{"formula": "Zn3S2Se", "sg": "P3m1", "xc": "PET-MAD-S 1.6 (machine-learned potential)", "mean atomic volume [Å³/atom]": 21}
{"formula": "Sr₂MgNiIn₆ (101̄0)", "sg": "P3̄m1", "case": "d_slab = 17.9 Å", "xc": "r²SCAN", "remark": "doubtful", "average DOS within approximately ±0.2 eV of the Fermi level [states/eV per atom]": 0.506}
{"formula": "FeCoPt (110)", "sg": "I4mm", "case": "d_slab = 5.7 Å", "xc": "HSEsol", "remark": "doubtful: the cells may be in different spin or electronic states, so their differences needn't come from the stated change", "average DOS within approximately ±0.2 eV of the Fermi level [states/eV per atom]": 0.282, "degree of spin polarisation around EF [%]": -21.23, "maximum spin magnetic moment on a single atom [μB]": 3.535}
{"formula": "CsB₃H₈", "sg": "Cmcm", "case": "neutral point defect V_Cs, 72-atom host supercell", "xc": "DFT-LDA", "calculated largest energy gap near the Fermi level [eV]": 5.187, "calculated E_LUMO − E_HOMO [eV]": 0.099}
{"formula": "Ti2Pd2Au2InAl", "sg": "P-4m2", "case": "neutral Au-on-Ti antisite (8-fold site), 32-atom cell, from the pure elements", "xc": "vdW-DF3-opt1", "remark": "doubtful: it includes the strain energy of another functional's geometry", "defect formation energy [eV]": 1.4}
{"formula": "Ge₂HfTiO₆ (112̄0)", "sg": "R3m", "case": "d_slab = 11.2 Å", "xc": "HISS", "calculated E_gap [eV]": 2.6}
{"formula": "Ru₆Pt", "sg": "P3̄m1", "xc": "PET-OMAD-S (machine-learned potential)", "E_form [eV per atom]": 0.0}
{"formula": "Hf3Zr2Se6Te4", "sg": "P3m1", "case": "V substituting for Zr (site 1 of 2), 1 in 6", "xc": "r2SCAN+D3(BJ)", "average DOS within approximately ±0.4 eV of the Fermi level [states/eV per atom]": 0.207, "degree of spin polarisation around EF [%]": 27.63, "M_tot per cell [μB]": 1.709, "maximum spin magnetic moment on a single atom [μB]": 1.916}
{"formula": "SrYCr₂O₈", "sg": "I4̄m2", "case": "neutral point defect V_O (site 2 of 2), 36-atom host supercell", "xc": "HSE", "average DOS within approximately ±0.4 eV of the Fermi level [states/eV per atom]": 0.106, "degree of spin polarisation around EF [%]": 72.79, "M_tot per cell [μB]": 5, "maximum spin magnetic moment on a single atom [μB]": 1.514}
{"formula": "Co₂AuCu₃Sn₆ (112̄0)", "sg": "P312", "case": "d_slab = 3.5 Å", "xc": "HSE", "average DOS within approximately ±0.2 eV of the Fermi level [states/eV per atom]": 0.395}
{"formula": "TaRuPtPd", "sg": "Pmmm", "case": "neutral Pt-on-Ta antisite, 32-atom cell, from the pure elements", "xc": "MACE-MPA-0 (machine-learned potential)", "defect formation energy [eV]": 2.3}
{"formula": "In₂Ga₄Te₃S₃", "case": "two-dimensional structure", "xc": "r2SCAN+D3(BJ)", "remark": "doubtful", "E_vac − E_CBM [eV]": 4.0}